We ran r²SCAN+U on Co3Ti3Te2O16 (Cm) and found that its mean Co Bader volume is 8.5 Å³, its mean Ti Bader volume is 6.9 Å³, its mean Te Bader volume is 8.6 Å³ and its mean O Bader volume is 13.5 Å³.

When monoclinic Ag6MgY2 (C2/m) is calculated with r²SCAN, the mean Y Bader volume is 15.6 Å³, the mean Mg Bader volume is 7.1 Å³ and the mean Ag Bader volume is 24.2 Å³.

We ran r²SCAN on tetragonal PtNi4La2Sb3 (P-4m2) and found that its mean La Bader volume is 21.4 Å³, its mean Ni Bader volume is 14.6 Å³, its mean Pt Bader volume is 22.4 Å³ and its mean Sb Bader volume is 23.5 Å³.

When Yb2Fe12P7 (P-6) is calculated with r²SCAN, the mean Yb Bader volume is 13.6 Å³, the mean Fe Bader volume is 10.8 Å³ and the mean P Bader volume is 16.3 Å³.